compound & system & method & remark & KE of reflected Xe [eV] & fraction of incident energy retained by the reflected Xe [%] & θ_f (scattered Xe, from normal) [deg] & lab-frame scattering angle of reflected Xe w.r.t. its incident direction [deg] \\
\hline
Br/Si(100)-(2×1) (two Br per dimer, one on each atom) & one impact of a neutral 25 eV Xe atom, incident along the surface normal, on a trajectory passing 0.93 Å from the Br atom 2.1 Å above the top and 0.70 Å from the Si atom at the top, substrate at 0 K & r2SCAN molecular dynamics & not checked against measurements; one trajectory, not a mean & 2.49 & 10.0 & 14 & 166 \\